When CuFeO2 (I2_13, #199) is calculated with r²SCAN+U, the G is 14 GPa and the E is 35 GPa. We ran r2SCAN meta-GGA on Hf3ZrCrFeAl6 (P3m1, #156) and found that its G is 94 GPa and its E is 224 GPa. When Fe2O(SO4)2·6H2O (P-1) is calculated with r²SCAN+U, the G is 8 GPa and the E is 21 GPa. We ran r2SCAN meta-GGA on FePd7Be8 (Pm-3m) and found that its G is 98.8 GPa and its E is 253 GPa.